Calculated properties

ScPd8 (I4/mmm) was studied in mBEEF, where its DOS near EF (about ±0.2 eV) equals 1.023 states/eV per atom.
Zr4Cu3 (I4/mmm) (in the Ti4Cu3 lattice) was studied in DFT-PBEsol, where its DOS near EF (about ±0.2 eV) equals 0.541 states/eV per atom.
Within AM05, Ag4InSn2Sb (Pmm2) is found to have a DOS near EF (about ±0.2 eV) of 0.400 states/eV per atom.
CoPd5 (R32) (at 12 GPa) was studied in rSCAN, where its DOS near EF (about ±0.2 eV) equals 1.027 states/eV per atom, its spin polarization near EF equals -72.13 % and its largest atomic spin magnetic moment equals 2.358 Bohr magnetons.
TiCrN (P4/nmm) was studied in HSE03, where its DOS near EF (about ±0.2 eV) equals 0.430 states/eV per atom, its GH equals 176.9 GPa, its VRH Young's modulus equals 441.2 GPa, its elastic stiffness coefficient c11 equals 553.9 GPa, its elastic stiffness coefficient c12 equals 162.6 GPa and its elastic stiffness coefficient c13 equals 166.3 GPa.
Within DFT (r2SCAN), V7Ni (I4/mmm) is found to have a DOS near EF (about ±0.2 eV) of 0.925 states/eV per atom.
Sc3O (P6322) was studied in rSCAN, where its DOS near EF (about ±0.2 eV) equals 1.270 states/eV per atom.
Within DFT (LDA), Pd2AgSn (P4/mmm) is found to have a DOS near EF (about ±0.2 eV) of 0.560 states/eV per atom and a mean Fermi velocity ⟨vF⟩ of 5.091 10⁵ m/s.
Within DFT (LDA), V2CrIr2CuGa2 (P-4m2) (on the lattice of Ti2CrIr2CuGa2) is found to have a DOS near EF (about ±0.2 eV) of 0.576 states/eV per atom.
Within DFT (r2SCAN), BaCa2Ga4 (Immm) is found to have a DOS near EF (about ±0.2 eV) of 0.650 states/eV per atom.
MnP-type nickel monosilicide (Pnma) (shear strain of +3.6% between the [001] and [100] directions) was studied in DFT-PBEsol, where its DOS near EF (about ±0.2 eV) equals 0.263 states/eV per atom, its energy relative to the unstrained structure equals 6.907 meV/atom and its stress in shear equals 5.168 GPa.
Within MS0, Ag7Al2 (P-3m1) is found to have a DOS near EF (about ±0.2 eV) of 0.274 states/eV per atom.